Formula  Case  Theory  Remark  Result
a free-standing (010) film of 6 cation layers cut from monoclinic (P21/c) HfO2  at -3% biaxial strain, bare  HSE06 on r2SCAN+rVV10 geometries  not checked against measurements; the k-mesh can miss a band edge  average ionization potential of the two surfaces 9.32 eV; E_vac − E_CBM averaged over both faces 3.82 eV; calculated band gap E_g (counting any surface states) 5.50 eV
vacuum-separated Hf0.5Zr0.5O2 (100) slab containing 6 cation planes and constructed from the non-centrosymmetric orthorhombic structure (space group Pca2_1)  each surface takes up 1 O as peroxide per 26 Å² cell, polar direction c, Hf and Zr ordered in alternate layers  HSE06 on r2SCAN+rVV10 geometries  not checked against measurements; the k-mesh can miss a band edge  IE (positive polar face) 8.01 eV; ionization energy of the negative polar surface 8.20 eV; χ (P⁺ surface) 2.75 eV; E_ea (negatively polarised face) 2.94 eV; calculated band gap E_g (counting any surface states) 5.26 eV
unsupported 8-cation-layer ZrO2 (112) slab cleaved from the tetragonal P42/nmc phase  indexed using lattice constants 3.6 × 3.6 × 5.2 Å, double-sided O adsorption as peroxo species, +1 O per face per lateral cell of 37 Å²  r2SCAN+rVV10  the same calculation in HSE06 missed its lab check; the k-mesh can miss a band edge  ionisation potential from the bulk valence band maximum averaged over the two faces 7.46 eV